DFT results

Compound & Symmetry & Case & Method & Remark & Result \\
\hline
CO* → C* + O* on O-precovered Ru(10-15) (14.8 O/nm²) & - & slab cell with a surface area of 1.35 nm² & optB88-vdW//rev-vdW-DF2 & the same calculation in rev-vdW-DF2 missed its lab check on clean surfaces' barriers; the surface itself rearranges; the layer rearranges into a higher form than its reference, and a lower one may exist; the barrier may be too high, as the path starts above the reactants' lowest state; the search may have missed a lower arrangement of the layer & reverse E_a relative to isolated adsorbed products 0.78 eV \\
a-InGaZnO4 at a low density of 5.53 g/cm³ & - & O atom (bonded to 3 In and 1 Ga; 3.31 Å from the defect) at an O vacancy holding one H (charge -1; as H on metal; the missing O was bonded to 3 In and 1 Ga; nearest metals Ga at 1.9 Å, In at 2.6 Å, In at 2.7 Å, In at 3.1 Å and Ga at 3.2 Å) & HSE06 on r2SCAN geometries & such values missed their lab check; a learned potential made the glass; metals trap two of the electrons, and in HSE06 such forms are almost never as stable as charge +1; includes a lasting rearrangement of the glass & ¹⁷O C_Q -2.22 MHz \\
α-cristobalite SiO2(101) with 4.9 single silanols per nm² & - & surface Si atom (bonded to 3 O, and to F of the adsorbate; 1.8 Å below the adsorbate-free surface's top heavy atom) beside reacted ClF3 (split into ClF2HO (with OH from the slab, with no bond to the surface) and F (on Si)), coverage 0.61 per nm² & r2SCAN+rVV10 & other products may be lower & smallest bond length d(Si–O) 1.60 Å; maximum Si–O bond length 1.61 Å; surface–adsorbate Si–F bond length 1.58 Å \\
isolated slab with 8 metal-atom layers built from bulk P21/c HfO2 in the (110) orientation & - & surface peroxide formed by adding 1 O to each face of the 38 Å² cell & one-shot HSE06 on r2SCAN+rVV10 orbitals and geometries & not checked against measurements; the k-mesh can miss a band edge & average ionization potential of the two surfaces 7.23 eV; electron affinity E_vac − E_C (avg. of both sides) 1.71 eV; theoretical band gap E_g (counting any surface states) 5.52 eV \\
manganese at a coherent Σ3 (111)[1-10] twin boundary in face-centered cubic rhodium & - & substitutional solute on the Rh site, 3.2 atoms nm⁻² & DFT (LDA) & - & Mn impurity moment 2.73 μ_B \\
bare Mo(110) & - & ordered monolayer of the carboxylic acid C12H24O2 (R-COOH → RCOO* + ½ H2, R = undecyl), 4.77 molecules per nm², 1 per cell & optB88-vdW on rev-vdW-DF2 geometries & this kind of calculation missed its lab check; such changes were mostly too negative; noisy by about 0.05 eV; a carboxylate has bent over, and binds through its carbon too & Φ_coated − Φ_uncoated -0.75 eV \\
Mg4Rh7P6 & Im-3m, No. 229 & geometry optimized at the r²SCAN level & r2SCAN with spin–orbit coupling & - & average Fermi velocity 3.48 ×10⁵ m/s \\
HF-mediated Si–O bond scission in the SiO2 model cluster Si(OSiH3)F2-OSiH3 in water & - & no further explicit waters, etchant at 1 mol/L, associative path & ωB97M-V/SMD//B3LYP-D4 & this method missed its lab check & ΔG of the reactant complex vs. separated reactants (25 °C) 28.1 kJ mol⁻¹; ΔG_TS1 referenced to the separate reactants (Si–F bond making and H transfer, T = 25 °C) 107.8 kJ mol⁻¹; ΔG(INT) vs. separated reactants (adduct, 25 °C) 24.0 kJ mol⁻¹; free energy of the second transition state (Si–O bond breaking) relative to the isolated reactants at 25 °C 24.4 kJ mol⁻¹; product-complex free energy at 25 °C, referenced to the free reactants 9.4 kJ mol⁻¹ \\
amorphous In-Ga oxide (In:Ga = 1:1) & - & O atom (bonded to 3 Ga; 3.85 Å from the defect) at interstitial H (charge -1; as H on metal; nearest metals Ga at 1.7 Å, Ga at 2.2 Å, In at 2.3 Å, In at 2.9 Å and Ga at 3.1 Å) & HSE06 on r2SCAN geometries & such values missed their lab check; a learned potential made the glass; usually not the lowest form at this charge; includes a lasting rearrangement of the glass & ¹⁷O C_Q 5.14 MHz \\
gaseous Re(OH)3 & - & name: trihydroxorhenium & B2GP-PLYP-D3(BJ)//ωB97X-D3(BJ) & not checked against measurements & ionization energy without geometry relaxation 7.74 eV; E(neutral) − E(anion) with both at the neutral equilibrium geometry 0.39 eV; AEA 0.55 eV; anion VDE 1.65 eV \\